Computed values

PBE0 run on monoclinic TiSnPtS4Se2 [Cm] (remark: doubtful: it includes the strain energy of another functional's geometry) finished: mixing enthalpy with respect to Cm Sn2PtS4Se2 and Cm Ti2PtS4Se2 = 16.00 meV atom⁻¹